[rigid-ion Morse (force field)] Sr₂CaTi₂O₇ (I4mm, tetragonal), +2.25% shear strain between [001] and [110]: energy relative to the unstrained cell = 1.319 meV/atom, shear stress = 1.484 GPa